crystal, symmetry, system, theory, remark, result
Cs4Ag2PBi, Amm2, "neutral Bi vacancy, 32-atom cell", DFT (PBEsol), -, calculated widest DOS gap near the Fermi level EF 0.793 eV; calculated energy gap between occupied and unoccupied states 0.000 eV
Cs2ZnP2Se6, P-1, "As substituting for Se (site 1 of 6), 1 in 24", RS-DDH, doubtful, calculated widest DOS gap near the Fermi level EF 1.317 eV; calculated energy gap between occupied and unoccupied states 1.317 eV
AlNaP₂S₆, Fdd2, "neutral vacancy on the sulfur sublattice (V_S) (site 2 of 3), 40-atom host supercell", DD-RSH-CAM, -, calculated widest DOS gap near the Fermi level EF 3.986 eV; calculated energy gap between occupied and unoccupied states 3.986 eV
Na₂H₄AlO₄Cl, P4/nmm, "neutral antisite aluminum on the sodium sublattice (Al_Na), 48-atom host supercell", DD-r²SCANH, doubtful: the cell's symmetry or starting geometry may have kept it from a lower structure, calculated widest DOS gap near the Fermi level EF 6.857 eV; calculated energy gap between occupied and unoccupied states 0.000 eV
Zr₂N₂Se, P6₃/mmc, "silicon at the nitrogen position (Si_N), 1/16 substitution", DD-r²SCANH, -, calculated widest DOS gap near the Fermi level EF 0.486 eV; calculated energy gap between occupied and unoccupied states 0.265 eV; max. atomic spin moment ms 0.201 μ_B
GaAgMgSe₃, Cm, -, DFT (PBEsol), -, calculated widest DOS gap near the Fermi level EF 0.207 eV; calculated energy gap between occupied and unoccupied states 0.207 eV
Tl2InTiCl6, R-3, "Br substituting for Cl, 1 in 18", DFT (r2SCAN), -, calculated widest DOS gap near the Fermi level EF 1.123 eV; calculated energy gap between occupied and unoccupied states 0.720 eV
Pt2SSe2Te, P21, "P substituting for Se (next to 2 Pt and 1 Te), 6.25% P", hybrid DFT (HSE06), -, calculated widest DOS gap near the Fermi level EF 0.803 eV; calculated energy gap between occupied and unoccupied states 0.696 eV; total spin moment ms of the cell 1 μ_B; max. atomic spin moment ms 0.208 μ_B